Within RPBE ΔSCF on r²SCAN+rVV10 geometries, a C atom (in C12H10Co2O6; bonded to H, C and 2 Co) of reacted dicobalt hexacarbonyl tert-butylacetylene (rearranged) on bare Al(111) (coverage 0.91 per nm²) (remark: not checked against measurements; other products may be lower; a charge-transfer final state, so the main line may lie higher) is found to have a core-level C 1s binding-energy shift (relative to C bonded to H, C and 2 Co in gaseous CCTBA, after adding the adsorbate-free surface's work function) of -2.11 eV.
Within HSE06-D3(BJ)//r²SCAN+rVV10, the reaction ZrBr2* + F* + SiBr4(g) → ZrBr3* + SiFBr3(g) at a top Zr atom (originally bonded to 6 F) on amorphous ZrF4 (1.39 nm² cell) (remark: not checked against measurements; a state may be metastable; one site of one small amorphous model) is found to have a ΔE_uptake of the ligand of 0.26 eV.
Na_Mg in ordered Mg0.5Zn0.5Se [P-4m2] (an ordered alloy) was studied in DD-RSH-CAM (remark: a charge may not be stable; this method missed its lab check), where its maximum stable charge state equals 2 e.
Within hybrid DFT (HSE06), the P_Si–Y_Zr center in zircon (ZrSiO4) (in its lowest form at each charge) (remark: the supercell may bias an open shell's anisotropy; not checked against measurements) is found to have a lowest principal value of the force dipole tensor at defect charge q = +1, Fermi level at the top of the valence band (positive when it dilates the crystal) of 5.6 eV, a middle of the three eigenvalues of the elastic dipole P, charge state q = +1, Fermi level pinned at the VBM, P > 0 for expansion of 10.4 eV and a highest elastic dipole principal value for the defect with charge +1, Fermi level at the top of the valence band (expansion positive) of 13.6 eV.
Within HSE06-D3(BJ)//r²SCAN+rVV10, the reaction Si2Cl6 → SiCl3* + SiCl3* (dissociative adsorption; SiCl3 = trichlorosilyl) on bare Cu2O(111) (1.24 nm² cell) (remark: not checked against measurements; other bonds change too) is found to have a ΔE from reactants at infinite separation to product of -3.13 eV.
Within r²SCAN with semicore states, an O atom (bonded to 3 Ga at 1.88 to 1.89 Å) (the higher in coupling of 2 such) in amorphous Ga-Zn oxide (Ga:Zn = 5:1) (defect-free, quenched sample 6) (remark: such values missed their lab check; a learned potential made the glass) is found to have a nuclear quadrupole coupling constant C_Q of ¹⁷O of 5.84 MHz.
Within hybrid DFT (HSE06), B on C's site next to Cl on C's site in 4H-SiC [P63mc] (4H polytype, charge -1, spin 1/2, on the hexagonal site of C and the quasi-cubic site of C, about C1 symmetry, nucleus: Si with 4 C at 1.89 to 1.90 Å and 1 Si at 2.65 Å, 2.65 Å from the atom with the most spin) is found to have a spin density integrated over the atom's Voronoi cell of 0.057 electrons, a N_s↑ − N_s↓ in the atom's PAW sphere of 0.003 electrons, a PAW-sphere p spin population of the atom of 0.001 electrons and a d contribution to the site's PAW-sphere spin magnetisation of 0.014 electrons.
Within r²SCAN+rVV10, the reaction PH3(g) + Cl* → PH2* + HCl(g) (exchange with a surface group; the molecule's H atom bonds to the surface group's Cl atom, and the rest of the molecule stays on the surface) at a surface Ga atom on otherwise clean GaP(001)-(2×4) with mixed dimers (a neighbouring P bears H, 2.36 nm² cell) (remark: its k-points omit Γ, so the gap may be too wide) is found to have a slab HOMO energy vs. vacuum before reaction of -5.22 eV, an E_LUMO of the slab vs. vacuum (before the step) of -3.76 eV and an E_HOMO − E_vac of the slab after the reaction step with any gaseous product removed of -4.90 eV.